Formula, Case, Functional, Remark, Change from spin-orbit coupling in the optical effective mass (undoped host with as many electrons in rigid bands) [%]
"cubic SiC (3C, F-43m) with 3.12% of the carbon atoms replaced by arsenic (1.5×10²¹ cm⁻³)", "periodically repeated neutral dopants, lattice constants fixed at the undoped r2SCAN values", r2SCAN, the same calculation in HSE06 missed its lab check, 0.0